DFT results

[PBEsol] B2 PdAl [Pm3̄m], Ga replacing Pd, Ga doping level: 25%: density of states N(E) averaged over approximately E_F ± 0.4 eV = 0.274 states/eV per atom
[LDA] PbPdF₄ [I4/mcm], neutral Pd-site vacancy, calculated in a cell of 24 atoms: calculated HOMO-LUMO gap = 0.044 eV
[r2SCAN] CuIn₂Bi₂ [C2/c], Mg replacing In, site fraction 1/12: density of states N(E) averaged over approximately E_F ± 0.4 eV = 0.385 states/eV per atom
[r2SCAN+rVV10] ZrPd₆Zn [P4/mmm]: density of states N(E) averaged over approximately E_F ± 0.4 eV = 0.577 states/eV per atom
[HISS] (101) Nb₂MoGa₂ surface [P4/mbm], 10.9 Å thick layer: calculated VBM–CBM gap = 0.00 eV
[r2SCAN] (001) Pt₅P₂ surface [C2/c], 11.0 Å thick layer: nearest-neighbor distance averaged over all atoms = 2.282 Å, geometric slab thickness excluding atomic radii = 10.10 Å, minimum interatomic distance = 2.209 Å
[r2SCAN+SOC] (101̄0) Ca₃Pd₂Ga₃Ge surface [P6̄2m], 18.8 Å thick layer: electron work function = 2.81 eV
[r2SCAN] Mo2Cr2CN3 [P3m1], V substituting for Cr (site 1 of 2), 12.5% V: unit cell dimension a = 2.790 Å, cell parameter along the c axis = 10.88 Å, avg. dopant–NN distance (6 neighbors) = 2.070 Å, change in cell volume per atom = 0.465 %
[HSE06] Zn3Al2Te6 [R3], neutral Zn vacancy, 33-atom cell (remark: doubtful): calculated widest band gap in the vicinity of the Fermi level = 1.278 eV
[PBEsol] NaPrS₂ [R3̄m]: magnetization M = 0.50 μB/atom
[r2SCAN+SOC] Pt3Al [P4/mbm], Ag substituting for Pt (site 2 of 3), 1 in 24: density of states N(E) averaged over approximately E_F ± 0.4 eV = 0.481 states/eV per atom
[r2SCAN] hexagonal BaTiO₃ [P6₃/mmc], Sb replacing Ti (site 1 of 2), site fraction 1/6 (remark: doubtful): cell spin magnetic moment = 1 Bohr magnetons, largest single-site spin moment (m_max) = 0.410 Bohr magnetons
[r2SCAN+D3(BJ)-ATM] Na₃Bi [P3̄c1], Si replacing Bi, site fraction 1/6: cell spin magnetic moment = 1 Bohr magnetons
[r2SCAN] NbPt6Ni2, (100) film, about 11 Å thick (on the ordered crystal's own axes), with Au for the outermost Pt: density of states N(E) averaged over approximately E_F ± 0.2 eV = 0.773 states/eV per atom
[PET-OMAD-S (machine-learned potential)] In₃La₂YGa₃ [Amm2]: polycrystalline shear wave velocity = 1.912 km s⁻¹, elastic Debye temperature θ_D = 221.3 K
[r2SCAN+SOC] Ta₂Nb₅ [R3̄m]: volume per atom = 18.0 Å^3/atom
[r2SCAN+rVV10] Ru₂PtGa₄ [I4/mmm], Cu replacing Pt, site fraction 1/4: density of states N(E) averaged over approximately E_F ± 0.4 eV = 0.348 states/eV per atom
[LDA+U] YVO₄ [I4₁/amd], Pt replacing vanadium, Pt doping level: 25%: cell spin magnetic moment = 1 Bohr magnetons, largest single-site spin moment (m_max) = 0.425 Bohr magnetons
[HSE06] NaSc₂BiO₆ [R3], neutral Bi-site vacancy, 40 atoms per supercell, pure elements as reference (remark: doubtful: it includes the strain energy of another functional's geometry): formation energy = 9.68 eV
[r2SCAN] WRu3 [I4/mmm], (100) surface, 5.7 Å film (remark: doubtful): density of states N(E) averaged over approximately E_F ± 0.2 eV = 1.142 states/eV per atom
[r2SCAN+rVV10] PbFe2HfO6 [Pmn21], (010) surface, 11.1 Å film (remark: not the ground state): electron affinity χ = 4.76 eV
[PBEsol+DMFT] ScCo4Au [F-43m]: calculated VBM–CBM gap = 0.00 eV
[SevenNet-l3i5 (machine-learned potential)] Ba₂Cu₄Zn₅ [C2/m]: formation energy = -0.12 eV/atom
[HISS] (100) Pb₂CdS₃ surface [Imm2], 8.4 Å thick layer: calculated smallest valence-to-conduction band gap at the same k-point = 2.187 eV